| Crystal | Space group | System | Method | Result |
|---|---|---|---|---|
| SnGe4S3Te2 | R3m, no. 160 | uniaxial strain ∥ [1-100]: -4.5% | rev-vdW-DF2 | average strain perpendicular to the loading direction 1.809 % |
| SnGeTiSiO8 | Imm2, no. 44 | - | r²SCAN | atomic volume 9.9 A^3/atom |